vdW-DF3-opt2 predicts that the (110) surface plane of AuInPdY (space group F4̄3m) (9.6 Å film) has a density of states within about 0.2 eV of the Fermi energy of 0.620 states/eV per atom.
r²SCAN predicts that a neutral missing Ir atom (v_Ir) in Ir₃O₈Ru (space group R3̄) (24-atom cell) has a density of states within about 0.4 eV of the Fermi energy of 0.534 states/eV per atom.
HSE06 predicts that the (110) surface plane of CuPd₄ (space group I4/mmm) (7.7 Å film) has a calculated VBM–CBM gap of 0.00 eV.
PET-MAD-S 1.6 (machine-learned potential) predicts that AuPtTi (space group I4mm) has a formation energy of -0.75 eV atom⁻¹.
r2SCAN+SOC predicts that a Lu-on-vanadium substitution (Lu_V) in CsCl-type RuV (1 in 16) (remark: doubtful) has a density of states within about 0.4 eV of the Fermi energy of 1.368 states/eV per atom.
HSE06 gives the (100) surface plane of CoRuSi₂Ti₂ (space group Pmn2₁) (3.8 Å film) an electron work function of 4.01 eV.
r2SCAN+SOC predicts that CsSbSn (space group C2/m) (remark: doubtful: it includes the strain energy of another functional's geometry) has a formation energy of -0.44 eV atom⁻¹.
r²SCAN predicts that the (110) surface of Ni4Zn (space group I4/m) (3.9 Å film) has a density of states within about 0.2 eV of the Fermi energy of 0.878 states/eV per atom, a spin polarisation near the Fermi level of -64.00 % and a maximum site-projected spin moment of 0.788 Bohr magnetons.
r2SCAN+rVV10 predicts that a neutral missing Mo atom (v_Mo) (site 2 of 4) in ordered MoS₀.₂₅Te₁.₇₅ (space group P1) (24-atom cell, from the pure elements) has an E_form of 3.24 eV.
HSE06 predicts that the (101̄0) surface plane of Fe₃SiZr₂ (space group P6₃/mmc) (4.3 Å film) (remark: doubtful: it includes the strain energy of another functional's geometry) has a surface energy of 2.18 J/m^2.
r2SCAN0 predicts that an Y-on-Lu substitution (Y_Lu) in H₆LuNaRu (space group F4̄3m) (1 in 4) has a calculated maximum gap around the Fermi energy of 5.051 eV and a calculated occupied-unoccupied gap of 5.051 eV.
PBEsol predicts that a neutral Ge vacancy in Co3Ga3Ge (space group R-3m) (28-atom cell) has a density of states within about 0.4 eV of the Fermi energy of 0.580 states/eV per atom, a spin polarisation near the Fermi level of 2.24 %, a net spin magnetization integrated over the cell of 3.519 Bohr magnetons and a maximum site-projected spin moment of 0.317 Bohr magnetons.
r²SCAN gives the (112̄0) surface plane of ordered Cd₀.₈Zn₀.₂O (space group R3m) (7.0 Å film) an IP of 5.78 eV.
r²SCAN predicts that the (100) surface of Cu8Si (space group I4/mmm) (3.8 Å film) has a density of states within about 0.2 eV of the Fermi energy of 0.396 states/eV per atom.
HISS gives ordered Ta₂Ga₀.₅Al₀.₅C (space group P6̄m2) a density of states within about 0.4 eV of the Fermi energy of 0.263 states/eV per atom.
r2SCAN+rVV10 predicts that a neutral missing Al atom (v_Al) (15-fold site) in Al₃B₂Fe₅ (space group P4/mbm) (40-atom cell) has a density of states within about 0.4 eV of the Fermi energy of 0.598 states/eV per atom, a spin polarisation near the Fermi level of -32.04 % and a maximum site-projected spin moment of 1.919 Bohr magnetons.
PBEsol gives AlCu₂Pd (space group F4̄3m) a formation energy of -0.39 eV atom⁻¹.
PBEsol gives the (100) surface of MnFe3Co2 (space group Cmmm) (7.9 Å film) a density of states within about 0.2 eV of the Fermi energy of 0.960 states/eV per atom, a spin polarisation near the Fermi level of 3.04 % and a maximum site-projected spin moment of 3.092 Bohr magnetons.
SOGGA11 predicts that Hf substituting for Ag in delafossite AgInO2 (space group R-3m) (1 in 7) (remark: doubtful) has a calculated maximum gap around the Fermi energy of 0.304 eV. In the lab, undoped AgInO2 (α, delafossite, R-3m) shows a band gap of 1.9 eV.
HSE06 gives Sc4C2SbTe (space group P-6m2) a calculated VBM–CBM gap of 0.00 eV.
r²SCAN predicts that the (110) surface plane of Rh₅Ru₄ (space group I4/mmm) (11.3 Å film) has a mean distance to the closest neighbouring atom of 2.582 Å, a slab thickness d between the centres of the outermost atoms of 9.457 Å and a shortest interatomic contact of 2.553 Å.
TM predicts that a neutral Na-on-At antisite defect (Na_At) in At₆Cs₂LuNa (space group Fm3̄m) (30-atom cell, from the pure elements) (remark: doubtful: it includes the strain energy of another functional's geometry) has an E_form of 3.49 eV.
LDA gives a Pb-on-Bi substitution (Pb_Bi) (site 2 of 2) in Bi₂InO₆Sc (space group R3) (1 in 8) a net spin magnetization integrated over the cell of 1 Bohr magnetons and a maximum site-projected spin moment of 0.281 Bohr magnetons.
HSE06 predicts that B₄Ir₄La (space group P4₂/n) has a calculated VBM–CBM gap of 0.00 eV.
r2SCAN+SOC gives a Mg-on-Zn substitution (Mg_Zn) in Ag₃Sr₂Zn (space group Fmmm) (1 in 6) a density of states within about 0.4 eV of the Fermi energy of 0.498 states/eV per atom.
r²SCAN predicts that GaRu₂ (space group P2₁/m) has a mean atomic volume of 13.5 A^3/atom.
r2SCAN+rVV10 predicts that CuNi₂Ti (space group P4/mmm) has a mean atomic volume of 11.9 A^3/atom.
HSE06 predicts that As substituting for Ag in AgInSe2 (space group R-3m) (1 in 13) (remark: doubtful: it includes the strain energy of another functional's geometry) has a substitution energy of 0.79 eV.
r²SCAN gives a Mn-on-Si substitution (Mn_Si) in Cr3Si-type Nb₃Si (12.5% Mn) a cell length a of 5.095 Å, an average of the 12 shortest interatomic distances from the doping site of 2.842 Å and a relative change in mean atomic volume of -0.222 %.
LDA predicts that an As-on-W substitution (As_W) in 2H-Te₂W (space group P6₃/mmc) (1 in 8) (remark: doubtful) has a net spin magnetization integrated over the cell of 0.192 Bohr magnetons and a maximum site-projected spin moment of 0.035 Bohr magnetons.
PBEsol gives an Y-on-Ba substitution (Y_Ba) in BaMg₂Si₂ (space group I4/mmm) (1 in 5) a substitution energy of 0.48 eV.
PBEsol predicts that a (100) film of FeRh2Ge (about 8 Å thick (on the ordered crystal's own axes), with Co for the outermost Fe) has a mean distance to the closest neighbouring atom of 2.494 Å, a vertical height h between the lowest and highest atoms of 6.183 Å and a nearest-neighbor distance between a substituted site and the rest of the film of 2.479 Å.